First-principles data

- HBr adsorbed on the Mo(321) surface precovered with 6.3 × 10^14 Br atoms/cm², slab cell with a surface area of 1.11 nm²: r²SCAN+rVV10//rev-vdW-DF2 (remark: the same calculation in rev-vdW-DF2 missed its lab check on clean surfaces) energy of adsorption (negative = exothermic) -0.25 eV
- SiH3Cl adsorbed on Si-terminated CoSi2(111) precovered with 0.7 iPr-dad per nm², 1.49 nm² cell, iPr-dad: 1,4-diisopropyl-1,4-diazabutadiene: RPBE//rev-vdW-DF2 (remark: the same calculation in rev-vdW-DF2 missed its lab check on clean surfaces) energy of adsorption (negative = exothermic) 0.15 eV
- InMe3 adsorbed on hydroxylated monoclinic ZrO2(001), with 7.5 bridging OH per nm², undissociated, 0.93 molecules/nm²: RPBE-D3//r²SCAN+rVV10 (remark: not checked against measurements) adsorption energy, defined as E(adsorbate/surface) − E(surface) − E(free adsorbate) -0.88 eV
- Al(CH3)2Cl on the mixed aluminum/ruthenium-terminated RuAl (110) surface: r²SCAN+rVV10//rev-vdW-DF2 (remark: the same calculation in rev-vdW-DF2 missed its lab check; some starts fell apart, so it may be short-lived; the slab's lower magnetic state isn't used) energy of adsorption (negative = exothermic) -2.24 eV, formation energy w.r.t. Al(s) + CH4(g) + HCl(g) + H2(g) -2.01 eV
- TaF4 adsorbed on Si-terminated TaSi2(10-12) precovered with 15.7 Si per nm², 1.53 nm² cell: rev-vdW-DF2 (remark: this method missed its lab check on clean surfaces; the surface itself rearranges; the layer rearranges into a lower form than its reference; the layer is metastable) energy of adsorption (negative = exothermic) -1.87 eV
- WF6 on fluorinated r-GeO2(110) with terminal and bridging F densities of 5.6 and 5.6 nm⁻², undissociated, 0.93 molecules/nm²: ωB97M-V//r²SCAN+rVV10 (remark: not checked against measurements; depends on the slab's thickness) adsorption energy, defined as E(adsorbate/surface) − E(surface) − E(free adsorbate) -0.34 eV
- CH3OH* on Ir(211) at an acac precoverage of 1.6 nm⁻², 1.82 nm² cell, acac: acetylacetonate: r²SCAN+rVV10//rev-vdW-DF2 (remark: the same calculation in rev-vdW-DF2 missed its lab check on clean surfaces; the layer has a lower arrangement that the search missed; the search may have missed a lower arrangement of the layer) energy of adsorption (negative = exothermic) -1.30 eV
- BCl3 adsorbed on low-quartz SiO2(10-10) with 7.6 vicinal silanols per nm², undissociated, 0.76 molecules/nm²: ωB97M-V//r²SCAN+rVV10 (remark: the same calculation in r2SCAN+rVV10 missed its lab check) adsorption energy, defined as E(adsorbate/surface) − E(surface) − E(free adsorbate) -0.75 eV
- AlCl3 adsorbed on Al/Cu-terminated η2-CuAl(001) (axes b < c < a): RPBE//rev-vdW-DF2 (remark: the same calculation in rev-vdW-DF2 missed its lab check) energy of adsorption (negative = exothermic) -1.41 eV, E_form (ref. Al(s), HCl(g), H2(g)) -4.30 eV
- CH3 on Ru/Si-terminated RuSi(110) (CsCl type) with 7.2 Cl/nm² precoverage, slab cell with a surface area of 0.97 nm²: RPBE//rev-vdW-DF2 (remark: the same calculation in rev-vdW-DF2 missed its lab check on clean surfaces; the surface itself rearranges; the layer rearranges into a higher form than its reference, and a lower one may exist) energy of adsorption (negative = exothermic) -1.08 eV, change in E_ads with respect to the pristine surface (positive = less strongly bound) 0.26 eV
- Ru(chd)(CO)3 adsorbed on Ru(10-15) precovered with 5.9 NH per nm², 1.69 nm² cell, chd: 1,3-cyclohexadiene: r²SCAN+rVV10//rev-vdW-DF2 (remark: the same calculation in rev-vdW-DF2 missed its lab check on clean surfaces; the layer rearranges into a higher form than its reference, and a lower one may exist; an adsorbed state may be short-lived; the search may have missed a lower arrangement of the layer) energy of adsorption (negative = exothermic) -3.20 eV
- hexafluoroacetylacetone (enol) adsorbed on fluorinated bixbyite Y2O3(111), with 3.1 bridging F per nm², coverage 0.52 per nm², intact: HSE06-D3//r²SCAN+rVV10 (remark: not checked against measurements; at best metastable, as a reacted form is lower in r2SCAN+rVV10) adsorption energy, defined as E(adsorbate/surface) − E(surface) − E(free adsorbate) -2.59 eV